Simulation summary

| Compound | Symmetry | Theory | Result |
|---|---|---|---|
| pyrite-type PtBi2 | Pa-3 | the Boltzmann equation for a metal (on r2SCAN's electron-phonon coupling, with PBEsol's spin-orbit correction) | electron MFP at room temperature (r²SCAN, incl. SOC correction if any) 19.0 nm; resistivity due to phonon scattering at room temperature, calculated with the r2SCAN functional and any correction for spin-orbit interaction 36.18 μΩ·cm; electrical resistivity of a square nanowire 8 nm wide at room temperature (r2SCAN, with any SOC correction) 121.3 μΩ·cm; Drude relaxation time at room temperature 31.3 fs; maximum-to-minimum directional resistivity ratio from r2SCAN with any spin-orbit coupling correction 1.00; ρ$_{ph}$(300 K) along the best-conducting direction (r2SCAN, SOC-corrected where applicable) 36.18 μΩ·cm |
| Sr$_2$N (strontium subnitride) | R$\bar{3}$m | phonons alone in r2SCAN, at 300 K | electron MFP at room temperature (r²SCAN, incl. SOC correction if any) 44.4 nm; resistivity due to phonon scattering at room temperature, calculated with the r2SCAN functional and any correction for spin-orbit interaction 8.51 μΩ·cm |
| In$_4$SbSe$_3$ | I4/mmm | the Boltzmann equation for a metal (on r2SCAN's electron-phonon coupling, with PBEsol's spin-orbit correction) | electron MFP at room temperature (r²SCAN, incl. SOC correction if any) 5.0 nm; resistivity due to phonon scattering at room temperature, calculated with the r2SCAN functional and any correction for spin-orbit interaction 34.15 μΩ·cm; electrical resistivity of a square nanowire 8 nm wide at room temperature (r2SCAN, with any SOC correction) 49.9 μΩ·cm; electron transport relaxation time τ$_{tr}$ at room temperature (Drude model, r2SCAN, incl. any SOC correction) 4.9 fs; resistivity anisotropy ρ$_{max}$/ρ$_{min}$ 1.06; lowest principal resistivity ρ$_{min}$ at room temperature (phonon scattering only) 33.55 μΩ·cm |
| Li$_4$Cu$_2$Ag$_3$ | P$\bar{1}$ | phonons alone in r2SCAN, at 300 K | electron MFP at room temperature (r²SCAN, incl. SOC correction if any) 13.5 nm; resistivity due to phonon scattering at room temperature, calculated with the r2SCAN functional and any correction for spin-orbit interaction 8.67 μΩ·cm |
| Sc$_3$SbTe$_2$ | Immm | the Boltzmann equation for a metal (on r2SCAN's electron-phonon coupling, with PBEsol's spin-orbit correction) | electron MFP at room temperature (r²SCAN, incl. SOC correction if any) 4.8 nm; resistivity due to phonon scattering at room temperature, calculated with the r2SCAN functional and any correction for spin-orbit interaction 33.39 μΩ·cm; electrical resistivity of a square nanowire 8 nm wide at room temperature (r2SCAN, with any SOC correction) 38.3 μΩ·cm; electron transport relaxation time τ$_{tr}$ at room temperature (Drude model, r2SCAN, incl. any SOC correction) 8.7 fs; resistivity anisotropy ρ$_{max}$/ρ$_{min}$ 1.43; lowest principal resistivity ρ$_{min}$ at room temperature (phonon scattering only) 28.90 μΩ·cm |
| RhGe (rhodium germanide) | Pnma | phonons alone in r2SCAN, at 300 K | electron MFP at room temperature (r²SCAN, incl. SOC correction if any) 3.6 nm; resistivity due to phonon scattering at room temperature, calculated with the r2SCAN functional and any correction for spin-orbit interaction 41.29 μΩ·cm |
| NaAl2Ge2 | P63/mmc | phonons alone in r2SCAN, at 300 K | electron MFP at room temperature (r²SCAN, incl. SOC correction if any) 7.3 nm; resistivity due to phonon scattering at room temperature, calculated with the r2SCAN functional and any correction for spin-orbit interaction 28.90 μΩ·cm |
| Er5GeS5 | C2/m | phonons alone in r2SCAN, at 300 K | electron MFP at room temperature (r²SCAN, incl. SOC correction if any) 13.1 nm; resistivity due to phonon scattering at room temperature, calculated with the r2SCAN functional and any correction for spin-orbit interaction 27.86 μΩ·cm |
| Y4N3 | R-3m | phonons alone in r2SCAN, at 300 K | electron MFP at room temperature (r²SCAN, incl. SOC correction if any) 10.9 nm; ρ$_{ph}$(300 K) 29.69 μΩ·cm |
| Sn5Te6 | R-3m | the Boltzmann equation for a metal (on r2SCAN's electron-phonon coupling, with PBEsol's spin-orbit correction) | electron MFP at room temperature (r²SCAN, incl. SOC correction if any) 3.7 nm; resistivity due to phonon scattering at room temperature, calculated with the r2SCAN functional and any correction for spin-orbit interaction 112.74 μΩ·cm; electrical resistivity of a square nanowire 8 nm wide at room temperature (r2SCAN, with any SOC correction) 134.7 μΩ·cm; Drude relaxation time at room temperature 7.36 fs; maximum-to-minimum directional resistivity ratio from r2SCAN with any spin-orbit coupling correction 1.59; ρ$_{ph}$(300 K) along the best-conducting direction (r2SCAN, SOC-corrected where applicable) 98.80 μΩ·cm |
| ThRu$_3$C | Pm$\bar{3}$m | the Boltzmann equation for a metal (on r2SCAN's electron-phonon coupling, with PBEsol's spin-orbit correction) | electron MFP at room temperature (r²SCAN, incl. SOC correction if any) 14.3 nm; ρ$_{ph}$(300 K) 13.33 μΩ·cm; electrical resistivity of a square nanowire 8 nm wide at room temperature (r2SCAN, with any SOC correction) 33.8 μΩ·cm; electron transport relaxation time τ$_{tr}$ at room temperature (Drude model, r2SCAN, incl. any SOC correction) 17.5 fs; maximum-to-minimum directional resistivity ratio from r2SCAN with any spin-orbit coupling correction 1.00; ρ$_{ph}$(300 K) along the best-conducting direction (r2SCAN, SOC-corrected where applicable) 13.33 μΩ·cm |
| CuAu$_2$SbTe$_4$ | I$\bar{4}$2m | the Boltzmann equation for a metal (on r2SCAN's electron-phonon coupling, with PBEsol's spin-orbit correction) | electron MFP at room temperature (r²SCAN, incl. SOC correction if any) 3.3 nm; resistivity due to phonon scattering at room temperature, calculated with the r2SCAN functional and any correction for spin-orbit interaction 134.60 μΩ·cm; electrical resistivity of a square nanowire 8 nm wide at room temperature (r2SCAN, with any SOC correction) 157.1 μΩ·cm; Drude relaxation time at room temperature 7.33 fs; maximum-to-minimum directional resistivity ratio from r2SCAN with any spin-orbit coupling correction 1.47; ρ$_{ph}$(300 K) along the best-conducting direction (r2SCAN, SOC-corrected where applicable) 120.30 μΩ·cm |